Simulation summary

With PBEsol, we obtain for a neutral antimony-on-zirconium antisite defect (5-fold site) in Sb3 Zr5 (space group #193) (48-atom simulation cell) a DOS near E$_F$ (about ±0.4 eV) of 0.719 states/eV per atom.
Calculations on Hf1 S1 Te1 (space group #6) with rev-vdW-DF2 yield a mean atomic volume of 26.5 Å^3/atom.
With HSE06, we obtain for Se substituting for Sb in Ga2Al2P3Sb (space group Pm) (1 in 4) (remark: doubtful: it includes the strain energy of another functional's geometry) a substitution energy of -0.09 eV.
Calculations on a substitutional sodium impurity at the hafnium site in OII-hafnium(IV) oxide (site fraction 1/8) with r2SCAN yield a lattice parameter a of 5.570 angstrom, a lattice parameter b of 3.334 angstrom, a lattice parameter c of 6.548 angstrom, a mean distance between the dopant and its 9 nearest neighbours of 2.423 angstrom and a relative change in mean atomic volume of 2.283 %.
Calculations on YAg2Al (space group Fm-3m) with TM (remark: doubtful: the k-mesh, or the interpolation on it, may be too coarse) yield a DOS near E$_F$ (about ±0.4 eV) of 0.459 states/eV per atom.
Calculations on the neutral antimony self-interstitial in Ga1 In5 P4 Sb2 (space group #8) (36-atom simulation cell) with HSE06 yield a calculated HOMO-LUMO gap of 0.000 eV.
With r2SCAN, we obtain for the neutral oxygen self-interstitial in Ba2 Hf1 O6 Sc1 (space group #225) (30-atom simulation cell) a DOS near E$_F$ (about ±0.4 eV) of 0.640 states/eV per atom.
Calculations on a substitutional indium impurity at the germanium site (next to 4 Sn) in Ge7 Sn5 (space group #143) (site fraction 1/21) with HSE06 yield a DOS near E$_F$ (about ±0.4 eV) of 0.101 states/eV per atom.
With r2SCAN, we obtain for a neutral lanthanum-on-indium antisite defect in In2 La6 O1 (space group #225) (36-site supercell, all Δμ = 0 relative to the elemental phases) a defect formation enthalpy ΔH$_f$ of 2.40 eV.
Calculations on a (10-10)-oriented film of Fe2 Ge1 (~11 Å thick, outermost Fe replaced by Co) with HSE06 yield a DOS near E$_F$ (about ±0.2 eV) of 0.248 states/eV per atom, a spin polarization near E$_F$ of -8.26 % and a largest on-site spin moment of 3.135 μ_B.
Calculations on a substitutional carbon impurity at the oxygen site (site 1 of 2) in K1 Nb2 O6 Sr1 (space group #65) (site fraction 1/18) with BEEF-vdW (remark: doubtful: it includes the strain energy of another functional's geometry) yield a substitution energy of 6.01 eV.
Calculations on ordered Mg$_{0.25}$Cd$_{0.75}$B$_2$ (space group #191) with SevenNet-0 (machine-learned potential) yield a formation energy of 0.27 eV/atom.
With PBEsol, we obtain for Al substituting for Hg in a sheet of HgI2 (1 in 8) (remark: doubtful) an E$_{vac}$ − E$_F$ of 4.50 eV.
Calculations on Ba2 Ir1 O4(100) (space group #139) (8.0 Å thick film) with PBEsol yield an E$_{vac}$ − E$_F$ of 3.28 eV.
Calculations on the (100) surface of KSnH (space group Ama2) (14.0 Å film) with r2SCAN yield a conduction band minimum below the vacuum level of 2.82 eV.
With PBEsol, we obtain for a (001)-oriented film of In1 Ti1 (t$_{film}$ ≈ 10 Å, surface ∥ parent {10-10}_hex) (remark: doubtful: the cells may be in different spin or electronic states, so their differences needn't come from the stated change) a DOS near E$_F$ (about ±0.2 eV) of 1.498 states/eV per atom.
With r2SCAN, we obtain for Au12 Bi1 In3 (space group #38) a DOS near E$_F$ (about ±0.4 eV) of 0.272 states/eV per atom.
Calculations on Ir1 Ru1 (space group #51) with MACE-MPA-0 (machine-learned potential) yield a mean atomic volume of 14.1 Å^3/atom.
Calculations on a substitutional cobalt impurity at the germanium site in Fe13 Ge3 (space group #221) (site fraction 1/6) with MACE-MPA-0 (machine-learned potential) yield a substitution energy of 0.51 eV.
Calculations on Nb6 Rh1 W1(100) (space group #139) (11.4 Å thick film) with r2SCAN+SOC yield an E$_{vac}$ − E$_F$ of 4.38 eV.
With HISS, we obtain for Ni2 Sc2 Zr3(110) (space group #12) (9.3 Å thick film) a calculated energy band gap of 0.00 eV.
Calculations on a neutral tin vacancy defect in Ir2 Sn1 U2 (space group #127) (30-atom simulation cell) with r2SCAN (remark: doubtful) yield a cell spin magnetic moment of 23.43 μ_B.
Calculations on a neutral palladium vacancy defect (site 2 of 5) in Ag3 Pd12 V1 (space group #123) (32-site supercell, all Δμ = 0 relative to the elemental phases) with PBEsol yield a defect formation enthalpy ΔH$_f$ of 1.26 eV.
With PBEsol, we obtain for a neutral germanium-on-zinc antisite defect (site 3 of 3) in Ge1 Ir6 Zn5 (space group #65) (36-site supercell, all Δμ = 0 relative to the elemental phases) a defect formation enthalpy ΔH$_f$ of -0.73 eV.
Calculations on a substitutional gallium impurity at the silicon site (4-fold site) in Pt2 Pu1 Si2 (space group #67) (site fraction 1/12) with PBEsol (remark: not the ground state; doubtful: the result may have an error that comes from the set-up or the analysis) yield a largest on-site spin moment of 4.922 μ_B.
Calculations on a substitutional copper impurity at the gold site in gold(II) fluoride (space group #64) (site fraction 1/8) with vdW-DF yield a DOS near E$_F$ (about ±0.4 eV) of 0.525 states/eV per atom, a cell spin magnetic moment of 0.009 μ_B and a largest on-site spin moment of 0.004 μ_B.
Calculations on Te8 Ti3 V1 (space group #166) with HSE06+D3(BJ) (remark: doubtful: it includes the strain energy of another functional's geometry) yield a formation energy of -0.71 eV/atom.
Calculations on a substitutional germanium impurity at the arsenic site (next to 4 Ga) in ordered Ga$_{2.5}$Al$_{1.5}$N$_3$As (space group #156) (site fraction 1/6) with MS1 yield a DOS near E$_F$ (about ±0.4 eV) of 0.100 states/eV per atom.
Calculations on ordered In$_{0.25}$Al$_{0.75}$Sb(11-20) (space group #160) (6.6 Å thick film) with N12 yield a conduction band minimum below the vacuum level of 4.46 eV.
With HSE06, we obtain for Cl6 K1 Mg1 Sb1(11-20) (space group #149) (6.7 Å thick film) a ⟨d$_{NN}$⟩ of 2.447 angstrom, a geometric slab thickness excluding atomic radii of 5.389 angstrom and a shortest interatomic distance d$_{min}$ of 2.275 angstrom.
Calculations on Rh2 Sr1 Zn1 (space group #166) with PBEsol yield a formation energy of -0.24 eV/atom.
Calculations on ordered Si$_{0.25}$Ge$_{0.75}$S$_2$ (space group #1) with PET-MAD-S 1.6+D3(BJ) (machine-learned potential) yield a modulus of rigidity (Hill average) of 10.17 GPa, a VRH-averaged elastic modulus E of 25.37 GPa, a frequency of the highest optical mode at Γ in the computed cell of 548.6 cm⁻¹, a ΔE$_{mix}$ vs. P21/c SiS$_2$ and P21/c GeS$_2$ of 0.105 meV/atom and a ν$_{VRH}$ of 0.248.